Simulation summary

Within DFT (r2SCAN), Ag3AsS4 (Pmn21) is found to have an electron effective mass m* of 0.17 m0. Pb substituting for Al in TiAuAl (F-43m) (1 in 8) was studied in DFT (LDA) (remark: doubtful: it includes the strain energy of another functional's geometry), where its energy of substitution equals 1.45 eV. A neutral Zn-on-Ga antisite defect (ZnGa) (site 5 of 6) in ZnGa6SnN8 (Pm) (32-atom cell, from the pure elements) was studied in r2SCAN+D3(BJ), where its formation enthalpy equals 2.21 eV. Within HISS, the (110) surface of Ra2PbTeO6 (Fm-3m) (6.2 Å film) (remark: doubtful: it includes the strain energy of another functional's geometry) is found to have a γ_surf of 0.50 J m⁻². Within DFT-PBEsol, a (311)-oriented α-Cr surface (5.5 Å film) is found to have a γ_surf of 3.99 J m⁻². As measured, Cr (Im-3m) has a mean surface energy of 2.3 J/m² (solid at melting point). Within MACE-MPA-0+D3(BJ) (machine-learned potential), a neutral P-on-In antisite defect (PIn) (site 1 of 3) in ordered In0.875Al0.125P (Fmm2) (32-atom cell, from the pure elements) is found to have a formation enthalpy of 1.67 eV. Gd replacing La (GdLa) in LaY2Ni4Zn2 (C2/m) (1 in 4) was studied in hybrid DFT (HSE06), where its energy of substitution equals 0.11 eV. Within DFT (r2SCAN), Rh substituting for W in delta-WN (P-6m2) (1 in 18) is found to have an energy of substitution of -0.33 eV. Cu2HfSeS2 (P21/m) was studied in PET-MAD-S 1.6 (machine-learned potential), where its ΔE_f equals -0.98 eV atom⁻¹. Within r2SCAN+SOC, a (010)-oriented Ga3NAsSb surface (Cm) (7.6 Å film) is found to have a calculated electronic band gap of 1.34 eV. Within MACE-MPA-0 (machine-learned potential), Cu2SiSeTe2 (Cmc21) (remark: without LO-TO splitting) is found to have an ω_max(Γ) of 321 cm^-1. Within DFT-PBEsol, the (100) surface of GdTe2 (P4/nmm) (11.0 Å film) is found to have a γ_surf of 0.62 J m⁻².